Calculated properties

crystal & space group & system & method & remark & result \\
\hline
IrCo₇ & P6̄m2, No. 187 & - & PET-OMat-S (machine-learned potential) & - & incompressibility 183 GPa \\
BaSrZrTiO6 & I-4 & - & PBEsol & - & cell volume per atom 13 A^3/atom \\
Ge9Si & R3m & -1.2% biaxial strain in the (0001) plane & LDA & - & energy difference ΔE with respect to the unstrained lattice 3.754 meV/atom; mean in-plane stress σ∥ (positive = tensile) -2.375 GPa \\
TiTa₂Si₆ & C222, No. 21 & - & LDA & - & near-Fermi-level density of states (DOS, window half-width ≈ 0.2 eV) 0.231 states/eV per atom \\
CrFeB₂ & Pmc2₁, No. 26 & - & MACE-MPA-0 (machine-learned potential) & - & E_f -0.4 eV/atom \\
Mg₂SnGeO₆ & R3, No. 146 & +2% uniaxial deformation along [112̄0] & rigid-ion Morse (force field) & - & cell volume per atom 11 A^3/atom \\
PbSiBi₂ & R3m, No. 160 & - & PBEsol & - & cell volume per atom 34 A^3/atom \\
NiCoO2 & R-3m & - & PBEsol & doubtful & near-Fermi-level density of states (DOS, window half-width ≈ 0.2 eV) 0.444 states/eV per atom; ⟨vF⟩ 2.290 10⁵ m/s \\
TaNbC2 & R-3m & +3% biaxial strain in the (0001) plane & PBE & without LO-TO splitting & highest Γ-point phonon frequency 642 1/cm \\
GeSi11 & P3m1 & - & r2SCAN & - & electron effective mass m* 0.28 m0 \\
YScInN₃ & I4mm, No. 107 & - & PET-OMAD-S (machine-learned potential) & - & minimum optical phonon frequency ω_min at the Γ point (imaginary modes negative) 112.6 1/cm \\
Cs2TlBiBr6 & Fm-3m & - & PBE & - & unit-cell parameter a 12.09 Å; volumetric mass density 4.350 g/cm^3; ⟨dNN⟩ 3.186 Å \\